Simulation summary

We ran r2SCAN on HSE06 geometries on the nitrogen-silicon pair (N_O–Si_Hf) in monoclinic HfO2 (space group P2_1/c) (charge +2, spin 1/2, on the O site with 3 Hf at a mean 2.08 Å, about C1 symmetry, nucleus: Si with 4 O at 1.71 to 1.78 Å and 1 N at 1.82 Å, part of the defect, 1.82 Å from the atom with the most spin) (remark: the isotropic part lacks core polarization) and found that its Fermi-contact hyperfine coupling a for silicon-29 is 26.4 MHz and its ²⁹Si dipolar hyperfine coupling T (A∥ = a_iso + 2T) is -0.65 MHz.

We ran DD-PBE0 on HSE06 geometries on F on O's site next to F on O's site in α-quartz SiO2 (space group P3221) (charge -1, spin 1/2, about C1 symmetry, nucleus: Si with 4 O at 1.58 to 1.63 Å, 3.14 Å from the atom with the most spin) (remark: this charge is never the stable one; the isotropic part lacks core polarization) and found that its Fermi-contact hyperfine coupling a for silicon-29 is -25.7 MHz and its ²⁹Si dipolar hyperfine coupling T (A∥ = a_iso + 2T) is -1.72 MHz.